First-principles data

* Ba-Pt-Sn compound Ba3Pt7Sn2 (space group C2/m, #12), neutral vacancy on the Pt sublattice (V_Pt) (6-fold site), 36-atom supercell: HSE06 density of states within about 0.4 eV of the Fermi level 0.338 states/eV per atom
* Nb-Ru compound Nb5Ru (space group P4/mmm, #123), neutral vacancy on the Nb sublattice (V_Nb) (site 3 of 3), 24-atom supercell: vdW-DF3-opt2 density of states within about 0.4 eV of the Fermi level 0.912 states/eV per atom